First-principles data

formula & system & functional & remark & result \\
\hline
surface of amorphous InGaZnO4, initially clean, with HF adsorbed at an areal density of 12.0 nm⁻² & removal of one surface atom as GaF3(g), surface unit cell of 1.16 nm² & HSE06//r2SCAN+rVV10 & not checked against measurements; a rebuilt layer, which a real surface needn't reach; an upper bound; one patch of a glass that a learned potential made & energy required for removal at the least strongly held site found, any ligands being taken from the surface 3.04 eV \\
an adlayer of CHC on N/Ti-terminated TiN(100) & 1.07 nm² cell & optB88-vdW//rev-vdW-DF2 & not checked against measurements & integral formation energy per adsorbate at 0.9 nm⁻², CH4(g)/H2(g) references 3.88 eV; integral formation energy per adsorbate at 3.7 nm⁻², CH4(g)/H2(g) references 4.00 eV \\
the gas-phase dissociative ionization e⁻ + SiH2Et2 → SiHEt2⁺ + H + 2 e⁻ & - & B2GP-PLYP-D3(BJ)//ωB97X-D3(BJ) & not checked against measurements & 0 K thermochemical threshold energy 10.38 eV \\
SiO2(101) (α-cristobalite, 4.9 single silanols/nm²) & reaction O-H* + Si2Cl6 → O-SiCl3* + SiHCl3 (first ligand exchange; SiCl3 = trichlorosilyl), 1.63 nm² surface cell & RPBE//r2SCAN+rVV10 & not checked against measurements & reactant adsorption energy (negative if bound) 0.50 eV; reaction energy from separated reactants to separated products -0.92 eV; final-state energy with the by-product desorbed, referenced to the isolated reactants (best site found) -0.93 eV; energy change on going from infinitely separated reactants to surface-bound products, before any desorb -0.66 eV; ΔE_des (gaseous product) -0.26 eV \\
clean (111) facet of Cu & RuO4 adsorbed on a full inhibitor layer of 3-hexyne (bound by hexyne → C6H9* + ½ H2; 2.7 per nm²), less one molecule per cell,, 1.48 nm² surface unit cell & transition-state theory on optB88-vdW//r2SCAN+rVV10 & not checked against measurements; with estimated vibrations & activation energy for molecular desorption from the Arrhenius equation at 250 °C 2.63 eV; log10(k_des/s⁻¹) for molecular desorption at 150 °C -14.3; log10(k_des/s⁻¹) for molecular desorption at 250 °C -8.3; log10(k_des/s⁻¹) for molecular desorption at 350 °C -4.3 \\
clean RuAl(110) & surface Al atom (bonded to 6 Ru and 3 Al, and to O of the adsorbate; 0.1 Å above the adsorbate-free surface's top heavy atom) beside intact adsorbed HCHO, areal coverage of 1.00 per square nanometer & r2SCAN+rVV10 & - & length of the shortest aluminum–ruthenium bond 2.52 angstrom; largest bonded Al–Ru distance 2.76 angstrom; shortest Al–Al bond 2.91 angstrom; longest Al–Al bond 2.99 angstrom; surface–adsorbate Al–O bond length 1.89 angstrom \\
Si-Ge bond breaking by H2O in the water-solvated SiH(GeH3)2-GeH3 cluster model of SiGe & neat H₂O, associative path, 3 added explicit H₂O & ωB97M-V/SMD//B3LYP-D4 & this method missed its lab check & electronic energy change on forming the reactant complex from the isolated reactants -25.3 kJ/mol; electronic energy of the first saddle point (Si–O bond making with 2 H transfers) relative to the separated-reactant asymptote 76.0 kJ/mol; electronic energy of INT1 (adduct) relative to the isolated reactants 74.0 kJ/mol; ΔE(TS2, Si–Ge cleavage) relative to separated reactants 77.6 kJ/mol; electronic energy of IM2 (bond cleaved, new group attached to the centre) with respect to the isolated reactants 67.4 kJ/mol; electronic energy change from the separate reactants to transition state 3 (2 hydrogen transfers) 85.1 kJ/mol \\
CH3 adsorbed on Ni(111) & 0.85 nm² surface supercell & rev-vdW-DF2 & not checked against measurements & mean energy of adsorption per adsorbed species at 9.4 nm⁻² (more negative = stronger binding, zero = unbound) -1.82 eV; mean energy of adsorption per adsorbed species at 10.6 nm⁻² (more negative = stronger binding, zero = unbound) -1.63 eV \\